First-principles data

According to DFT (r2SCAN), KN16O8Ti20 (P-3m1) has a heat of formation of -2.27 eV per atom. According to r2SCAN+rVV10, Cs3Hf4N8O8Sc8 (R32) has a heat of formation of -2.67 eV per atom. At the DFT (r2SCAN) level, the potassium ruthenium sulfide KRu2S2 (I4/mmm) shows a heat of formation of -0.68 eV per atom. At the r2SCAN+rVV10 level, Mo2SeTe3 (P63/mmc) shows a heat of formation of -0.41 eV per atom. According to r2SCAN+rVV10, Ti5W2O16 (C2/m) has a heat of formation of -2.97 eV per atom. At the r2SCAN+rVV10 level, the gold tin selenide AuSn3Se2 (I4/mmm) shows a heat of formation of -0.32 eV per atom. According to DFT (r2SCAN), the magnesium gallium aluminum oxide MgGaAlO4 (Imma) has a heat of formation of -2.82 eV per atom. At the DFT (r2SCAN) level, As15Ga16N (I-43m) shows a heat of formation of -0.42 eV per atom.